| Formula | Space group | Method | Result |
|---|---|---|---|
| monoclinic C3H7ClFN | P21/c | r2SCAN+rVV10 shifted to the HSE06 gap | refractive index at long wavelengths 1.62; electronic permittivity 2.63; refractive index at 589 nm 1.64; birefringence at long wavelengths 0.040; birefringence at 589 nm 0.042; Abbe number 59 |
| NiPtCuGa | Pmmm | DFT-r2SCAN | formation energy -0.39 eV/atom |
| CoNi3P2 | Ibam | DFT-r2SCAN | elastic constant (C11) 280 GPa; elastic constant (C12) 153 GPa; elastic constant (C13) 148 GPa; elastic constant (C22) 394 GPa; elastic constant (C23) 150 GPa; elastic constant (C33) 280 GPa |
| triclinic Ca2Fe2Si5O14(OH) | P-1 | r2SCAN+U | gap slope with pressure -15.2 meV/GPa; calculated gap slope with log volume 1.49 eV; calculated least direct gap slope with log volume 1.50 eV; log moment slope with log volume 0.02; hydrostatic bulk modulus 97.9 GPa |